Computed values

According to r²SCAN+rVV10, SnZnO (P1, No. 1) has a density of 5.54 g/cm³, an energy above competing phases of 195 meV/atom, a cohesive energy of 3.58 eV/atom and a states at Fermi level of 0.02 per eV per atom.

At the r²SCAN+U level, Rb13Fe17O32 (P1) shows a density of 4.11 g/cm³.

According to r²SCAN+rVV10, AlZn2AsO6 (P-31m, No. 162) has a density of 5.07 g/cm³, an energy above competing phases of 228 meV/atom and a cohesive energy of 4.55 eV/atom.

At the DFT (r2SCAN) level, D8₈ Mn5Si3 shows a density of 5.89 g/cm³, an energy above competing phases of -60 meV/atom, a cohesive energy of 4.15 eV/atom and a states at Fermi level of 0.35 per eV per atom. Experimentally, it has a density of 6.02 g/cm³ (X-ray).

According to r²SCAN+U, CrHo3O6 (R-3, No. 148) has a density of 8.09 g/cm³ and an energy above competing phases of 26 meV/atom.

At the DFT (r2SCAN) level, CoFeMg2Ge2 (P-4m2, No. 115) shows a density of 5.37 g/cm³, an energy above competing phases of 86 meV/atom, a cohesive energy of 3.59 eV/atom and a states at Fermi level of 0.36 per eV per atom.

According to DFT (r2SCAN), Ti2AlN3 (R3m, No. 160) has a density of 4.61 g/cm³, an energy above competing phases of 131 meV/atom, a cohesive energy of 6.26 eV/atom and a states at Fermi level of 0.28 per eV per atom.

According to r²SCAN+rVV10, Ru2TiP3 (P212121, No. 19) has a density of 6.83 g/cm³, an energy above competing phases of 106 meV/atom, a cohesive energy of 5.63 eV/atom and a states at Fermi level of 0.75 per eV per atom.

According to DFT (r2SCAN), Hf3BN5 (Pbam, No. 55) has a density of 9.90 g/cm³, an energy above competing phases of 69 meV/atom and a cohesive energy of 7.16 eV/atom.

At the r²SCAN+rVV10 level, VSn2O4F (P21/c, No. 14) shows a density of 5.76 g/cm³, an energy above competing phases of 31 meV/atom, a cohesive energy of 5.21 eV/atom and a states at Fermi level of 0.08 per eV per atom.

According to r²SCAN+U, Li12MnO7 (R-3m) has a density of 2.52 g/cm³ and an energy above competing phases of 3 meV/atom.

At the DFT (r2SCAN) level, MgBa3Te4 (P21/m, No. 11) shows a density of 4.96 g/cm³, an energy above competing phases of 15 meV/atom and a cohesive energy of 3.95 eV/atom.

According to DFT (r2SCAN), ZrTa2C (P63/mmc) (no spin) has a density of 11.95 g/cm³, a cohesive energy of 7.68 eV/atom and a states at Fermi level of 0.882 per eV per atom.

According to r²SCAN+U, IrMn2Ba3O9 (R-3m, No. 166) has a density of 7.07 g/cm³ and an energy above competing phases of 25 meV/atom.

According to DFT (PBEsol), Th2MnN3 (Immm, No. 71) has a density of 11.16 g/cm³, an energy above competing phases of -51 meV/atom and a states at Fermi level of 0.21 per eV per atom. As measured, Th2MnN3 (Immm) has a density of 10.796 g/cm³ (U2CrN3 type, X-ray density, X-ray diffraction).

At the r²SCAN+U level, W3O8 (P2/c) shows a density of 8.41 g/cm³.

At the r²SCAN+U+rVV10 level, CoSn2O6 (Pbcn) shows a density of 6.79 g/cm³ and an energy above competing phases of 122 meV/atom.

At the DFT (r2SCAN) level, Nd2PdPb (P21/c) shows a density of 9.05 g/cm³, an energy above competing phases of 40 meV/atom and a states at Fermi level of 0.63 per eV per atom.

According to r²SCAN+rVV10, BeHgSe2 (R3m, No. 160) has a density of 6.79 g/cm³, an energy above competing phases of 132 meV/atom and a cohesive energy of 2.97 eV/atom.

According to DFT (PBEsol), Pt4CrV (Pmmn, No. 59) has a density of 17.36 g/cm³, an energy above competing phases of 25 meV/atom and a states at Fermi level of 0.60 per eV per atom.

According to DFT (r2SCAN), BaIn2Ge6As2 (P-3m1) has a density of 5.51 g/cm³, an energy above competing phases of 46 meV/atom, a cohesive energy of 3.58 eV/atom and a states at Fermi level of 0.01 per eV per atom.

According to r²SCAN+rVV10, KZnP (P63/mmc) has a density of 3.16 g/cm³, an energy above competing phases of -103 meV/atom and a cohesive energy of 2.64 eV/atom.

At the DFT (r2SCAN) level, Hf2PdO5 (P-1, No. 2) shows a density of 9.45 g/cm³, an energy above competing phases of 89 meV/atom, a cohesive energy of 6.79 eV/atom and a states at Fermi level of 0.09 per eV per atom.

At the r²SCAN+rVV10 level, Mn3MoNbP5 (Pnma, No. 62) shows a density of 5.84 g/cm³, an energy above competing phases of 13 meV/atom, a cohesive energy of 4.80 eV/atom and a states at Fermi level of 0.39 per eV per atom.

At the DFT (r2SCAN) level, TaHf2MnN5 (P1, No. 1) shows a density of 9.68 g/cm³, an energy above competing phases of 21 meV/atom and a cohesive energy of 6.75 eV/atom.

At the r²SCAN+U level, MnHgCu3SbO6 (P1, No. 1) shows a density of 6.87 g/cm³ and an energy above competing phases of 91 meV/atom.

At the DFT (r2SCAN) level, GaGe3N5 (P21, No. 4) shows a density of 5.37 g/cm³ and a cohesive energy of 4.47 eV/atom.

At the DFT (r2SCAN) level, Au5Pd5Mn2 (C2/m, No. 12) shows a density of 14.12 g/cm³, an energy above competing phases of 10 meV/atom, a cohesive energy of 3.97 eV/atom and a states at Fermi level of 0.29 per eV per atom.

According to DFT (r2SCAN), Si3B4 (P2/m, No. 10) has a density of 2.32 g/cm³, an energy above competing phases of 95 meV/atom and a cohesive energy of 5.48 eV/atom.

According to DFT (r2SCAN), AlMnO2 (R-3m, No. 166) has a density of 4.62 g/cm³, an energy above competing phases of 105 meV/atom and a cohesive energy of 5.59 eV/atom.

According to DFT (r2SCAN), Rh3CoO6 (R3, No. 146) has a density of 7.67 g/cm³ and a cohesive energy of 4.79 eV/atom.

At the r²SCAN+rVV10 level, SnW2Se6 (P3) shows a density of 7.57 g/cm³, an energy above competing phases of 12 meV/atom, a cohesive energy of 4.60 eV/atom and a states at Fermi level of 0.04 per eV per atom.